First-principles data

Within r²SCAN, Mo3Co2N (P4132) is found to have a mean imaginary relative permittivity ε″ due to interband transitions in the 800–2500 nm range of 62.8, a ⟨σ_abs⟩/V over the 700–1350 nm band for a small sphere in H₂O of 3.03 μm² per μm³ and a ⟨σ_abs⟩/V over the 400–700 nm band for a small sphere in H₂O of 9.1 μm² per μm³.
Within HSE06, SnGaCuSe₄ (No. 82) is found to have a net magnetic moment μ of 0.00 Bohr magnetons per atom.